We ran ωB97M-V/SMD//B3LYP-D4 on the second transition state in the aqueous cleavage of the Si-N bond of Si(NH2)3-NHSi(CH3)3 (a cluster model of SiCN) by acid hydrolysis with H3O⁺ (3 further explicit waters, etchant at 1 mol/L, associative path; at this point: H transfer) and found that its Wiberg bond order between the central Si and the leaving N is 0.69, its IAO atomic charge at the Si centre is 1.71 e and its IAO atomic charge on the departing N atom is -1.15 e. When cyclo[CCHCHCHCH] adsorbed on Si-terminated PtSi(011) (axes b < a < c) is calculated with RPBE//rev-vdW-DF2 (remark: the same calculation in rev-vdW-DF2 missed its lab check), the ΔE_form (ref. CH4(g) and H2(g)) is 6.54 eV. We ran rev-vdW-DF2 on the reaction Ru(chd)(CO)3* → Ru(chd)(CO)2* + CO* on Ru(0001) precovered with 1.3 chd per nm² (1.59 nm² cell, chd: 1,3-cyclohexadiene) (remark: the search may have missed a lower arrangement of the layer) and found that its Ru–C distance in the transition state, breaking bond is 2.90 Å, its transition-state imaginary-mode wavenumber with immobile slab atoms, sign dropped is 59 cm-1, its net QTAIM charge on the adsorbate in the transition state is -1.46 e and its change in forward activation energy on including zero-point energy is -0.04 eV. When a complex of the H interstitial and the N interstitial (H_i–N_i) in m-hafnium(IV) oxide (total magnetic moment 1 μB for q = -1 and 0 μB for q = -2, metastable configuration at q = -2) is calculated with HISS (remark: one charge is never the lowest (negative U); the same atoms are lower as another defect; the host also self-traps holes; such barriers missed their lab check, and real ones can be far lower), the Marcus-theory energy barrier to hole capture, initial charge -2 is 0.39 eV. When the gas-phase reaction Al(NEt2)3 + H2O → Al(NEt2)2(OH) + HNEt2 is calculated with transition-state theory on PBE0-D3(BJ) (remark: not checked against measurements; the saddle lies below the separated products; the reactants first form a complex; the barrier from the reactants' complex may be much higher; at the collision or kT/h limit), the log10 of the rate per molecule in s⁻¹ at a co-reactant partial pressure of 100 Pa and 300 °C is 6.9. When 2-atom W cluster on clean Si(100), p(2×2) asymmetric-dimer reconstruction (most stable structure located, not reacted with the substrate) is calculated with HSE06+D3(BJ)//r2SCAN+rVV10 (remark: the same calculation in r2SCAN+rVV10 missed its lab check; may include a change of the surface itself; rests on an intact structure that is metastable against reacting with the surface; the program warned about an electronic state), the energy per atom to break the cluster up completely into isolated adatoms on the surface is 0.54 eV, the single-atom removal energy, referenced to an isolated adatom on the surface is 1.07 eV and the cluster binding energy per atom with respect to atoms in vacuum (> 0 if bound) is 5.89 eV. We ran RPBE//rev-vdW-DF2 on the reaction HI* → H* + I* on Al-terminated θ-CuAl2(001) precovered with 10.9 F per nm² (1.46 nm² cell) (remark: not checked against measurements; the surface itself rearranges; the layer rearranges into a lower form than its reference; the layer has a lower arrangement that the search missed; the search may have missed a lower arrangement of the layer; may include a further rebuilding of the surface) and found that its reaction energy at infinite separation of the adsorbed species is -2.00 eV. We ran optB88-vdW//rev-vdW-DF2 on the reaction Ni(PF3)4* → Ni(PF3)3* + PF3* on Ni/Si-terminated NiSi(111) precovered with 13.0 Si per nm² (1.54 nm² cell) (remark: this method puts whole depositions too far uphill; the search may have missed a lower arrangement of the layer) and found that its reaction energy at infinite separation of the adsorbed species is -0.41 eV.